## TiPo2O6 (#41)
HSE06 results
average volume per atom: 13.2 Å³ per atom

## Tl2HgSe2 (I4/mmm)
r2SCAN+rVV10 results
average volume per atom: 32.5 Å³ per atom